{"formula": "vacuum-separated HfO₂ (111) slab containing 5 cation planes and constructed from the cubic structure (space group Fm-3m)", "case": "at +1.5% biaxial strain, bare, held to its symmetry", "xc": "r2SCAN on r2SCAN+rVV10 geometries", "remark": "not checked against measurements", "parent-crystal energy at the film's strain, referenced to the bulk monoclinic P21/c phase at zero strain [meV per cation]": 244.0}
{"formula": "free-standing (110) slab of tetragonal (P42/nmc) Hf₀.₅Zr₀.₅O₂ with 6 cation layers", "case": "layered order with alternate Hf and Zr planes, 3.6 × 3.6 × 5.2 Å reference cell for indices, -3% biaxial lattice strain, no surface passivation", "xc": "r2SCAN on r2SCAN+rVV10 geometries", "remark": "not checked against measurements", "parent-crystal energy at the film's strain, referenced to the bulk monoclinic P21/c phase at zero strain [meV per cation]": 224.7}
{"formula": "a free-standing (100) film of 8 cation layers cut from tetragonal (P42/nmc) ZrO2", "case": "indexed on a 3.6 × 3.6 × 5.2 Å cell, at -3% biaxial strain, bare", "xc": "r2SCAN+rVV10", "remark": "not checked against measurements", "parent-crystal energy at the film's strain, referenced to the bulk monoclinic P21/c phase at zero strain [meV per cation]": 123.8}